Crystal	Symmetry	Method	Average DOS within approximately ±0.2 eV of the Fermi level [states/eV per atom]	Orientationally averaged unscreened plasma frequency [eV]	ab-plane unscreened plasma frequency [eV]	Unscreened plasma frequency along c [eV]	ρ × λ (directional average) [10⁻¹⁶ Ω m²]	Product of resistivity and electron mean free path in the ab plane [10⁻¹⁶ Ω m²]
Nb₂TiNi	#99	DFT (r2SCAN)	0.746	2.896	3.189	2.198	18.67	15.74